Calculated properties

TiIrNi2Ge2 (P4mm) by HSE12s => computed bandgap energy 0.00 eV